compound, system, theory, remark, total energy difference with respect to the polar Pca2_1 polymorph [meV per formula unit]
"scandium and vanadium co-doped HfO₂, monoclinic P21/c polymorph, 9.38% and 9.38% of cation sites respectively", "σ = 0, single SQS configuration, Hf₂₆Sc₃V₃O₆₄", DFT (LDA), not checked against measurements, -40.1
tetragonal (P42/nmc) ZrO2 with N on 3.12% of the anion sites and H on 3.12% of the anion sites, "stress-free, Zr32O60N2H2 cell", HSE06 on r2SCAN+rVV10 geometries, the same calculation in r2SCAN+rVV10 missed its lab check, 26.3
"Ba/Mo-codoped HfO₂ in the antipolar Pbca phase, 6.25 cation% Ba and 6.25 cation% Mo", "σ = 0, single SQS configuration, Hf₂₈Ba₂Mo₂O₆₄", HSE06 on r2SCAN+rVV10 geometries, not checked against measurements, 1.4
"Sc-doped, O-deficient tetragonal Hf₀.₇₅Zr₀.₂₅O₂ (P42/nmc) with Sc on 6.25% of cation sites and compensating vacancies on 1.56% of O sites", "σ = 0, single SQS configuration, Hf₂₃Zr₇Sc₂O₆₃", r2SCAN+rVV10, this method missed its lab check, 45.4